optB88-vdW gives LaRhGe3 (space group I4mm) an average volume per atom of 20.9 Å3/atom.